Simulation summary

An O atom (neighbours Ga at 1.84 Å (which has 5 O), In at 2.09 Å (5 O), In at 2.17 Å (6 O)) in amorphous 4:1:1 indium-gallium-zinc oxide (melt-quench model no. 6, without defects, 1 eV smearing, energy calibration from the experimental ZnO peak position) was studied in r²SCAN with half a core hole (remark: not checked against measurements; a learned potential made the glass), where its X-ray absorption cross-section σ at O K-edge peak 1 of 2 equals 1.24 Mb and its O K-edge absorption cross section at the 2nd of 2 peaks equals 0.93 Mb. Within HISS, a Mg–vacancy defect pair (MgGa–VGa) in GaN (net spin moment: 1 μB for charge +1, 0 μB for charge 0) (remark: such values missed their lab check) is found to have an energy released on relaxing charge state +1 from the equilibrium geometry of charge state 0 to its own of 0.73 eV, a Huang–Rhys factor in charge state +1, starting from the geometry of charge state 0 of 17, an effective phonon frequency ħΩ for charge state +1 in the +1/0 configuration coordinate diagram of 37 meV, an energy released on relaxing charge state 0 from the equilibrium geometry of charge state +1 to its own of 0.76 eV, a Huang–Rhys factor in charge state 0, starting from the geometry of charge state +1 of 17 and an effective phonon frequency ħΩ for charge state 0 in the +1/0 configuration coordinate diagram of 39 meV.